Simulation summary

Calculations on a two-dimensional (2D) nanosheet of Ta₂PdS₄Se₂ (both in-plane lattice constants changed by +2%) with PBE yield an electron work function of 5.50 eV. Calculations on a two-dimensional (2D) nanosheet of MoTiTe₄ (uniaxial Δa/a_0 = -1%, with a the shortest lattice vector) with rev-vdW-DF2 (remark: doubtful) yield an electron work function of 5.08 eV. With PBEsol, we obtain for a sheet of VSe2 an electron work function of 5.49 eV. With PBEsol, we obtain for a two-dimensional (2D) nanosheet of TaHfSe₂Te₂ (remark: doubtful) an electron work function of 4.44 eV.